First-principles data

SevenNet-l3i5 (machine-learned potential) run on TiMoC (space group R3m) (remark: without LO-TO splitting) finished: ω_max(Γ) = 585 cm-1